rev-vdW-DF2 on r²SCAN+rVV10 geometries gives Ta adatom on a free-standing 1H-MoSe₂ monolayer with two neighbouring V_Se2 column vacancies, top and bottom Se missing in each (remark: not checked against measurements; leaving the opening costs more; at its deepest site the atom has taken the place of one Mo, which it pushed off) a barrier to pass through the sheet from its deepest site of 0.76 eV. r²SCAN+rVV10 predicts that a single C atom interacting with a perfect free-standing monolayer of 1H-WS₂ (remark: r2SCAN+rVV10 missed the one such barrier measured; the top is a crossing of two spin states, not a saddle; a lower state that displaces an atom of the sheet isn't counted) has a barrier to pass through the sheet from its deepest site of 1.82 eV. rev-vdW-DF2 on r²SCAN+rVV10 geometries predicts that one Ti atom on free-standing pristine monolayer 1H-WSe2, at 4% biaxial tension (remark: not checked against measurements; may not be converged; assumes that the spin changes freely; at its deepest site the atom has taken the place of one W, which it pushed off) has a barrier to pass through the sheet from its deepest site of 2.04 eV. HSE06+rVV10 on r²SCAN+rVV10 geometries gives one Ti atom on suspended single-layer 1T-PtS₂ with a closest-spaced pair of V_S, one per face (remark: not checked against measurements; may not be converged; the empty opening is metastable; a lower state that displaces an atom of the sheet isn't counted) a barrier to pass through the sheet from its deepest site of 0.45 eV. RPBE on r²SCAN+rVV10 geometries predicts that one Re atom on free-standing monolayer 1H-MoS₂ with O substituting both S atoms of one column (remark: not checked against measurements) has a barrier to pass through the sheet from its deepest site of 3.26 eV. HSE06+rVV10 on r²SCAN+rVV10 geometries predicts that lone Pt atom on a substrate-free pristine 1T-HfSe₂ single layer (remark: not checked against measurements) has a barrier to pass through the sheet from its deepest site of 1.70 eV. r²SCAN+rVV10 gives one V atom on suspended single-layer 1H-WSe₂ with one O substituting for Se on the upper side (remark: not checked against measurements; the path crosses beside the opening; assumes that the spin changes freely; a lower state that displaces an atom of the sheet isn't counted) a barrier to pass through the sheet from its deepest site of 1.98 eV.